Calculated properties

Task: estimate the DFT-LDA result for 6H-silicon carbide (P63mc starting geometry (form 2)).
Answer: total-energy difference E − E_R3m -0.78 meV/atom